Computed values

Ba4Te3O (space group #221); TPSS (remark: doubtful: it includes the strain energy of another functional's geometry); mixing enthalpy with respect to Fm-3m BaO and Fm-3m BaTe: 319.6 meV per atom